PBEsol gives Sc$_9$Al$_6$C$_2$N$_{13}$ (space group Cm, No. 8) (near pair) (remark: doubtful: the reference from which the result counts may be unsound) a binding energy E$_b$ of the defect pair (negative for attraction) of -0.697 eV.
WC gives a neutral Bi vacancy in Bi3Sb5 (space group R3m) (32-atom cell, Bi-rich) a defect formation energy of 1.7 eV.
PET-OMat-S (machine-learned potential) gives NiAl (space group P213) a formation energy per atom of -0.6 eV/atom. In the lab, NiAl (β, Pm-3m) shows a formation enthalpy of -118.5 kJ/mol.
HSE06@PBE predicts that the (10-10) surface of hexagonal InGaO3 (space group P63/mmc) (8.6 Å film) has a calculated electronic band gap of 2.9 eV. As measured, bulk InGaO3 (β-Ga2O3 type, C2/m) has a band gap of 3.3 eV (approximate).